Computed values

Task: estimate the HSE06+D3 result for zinc azide (P2₁/c).
Answer: V/N 13.9 Å^3/atom

Q: What does DFT (r2SCAN) give for MgCo2B2 (I4/mmm)?
A: The V/N is 9.6 Å^3/atom.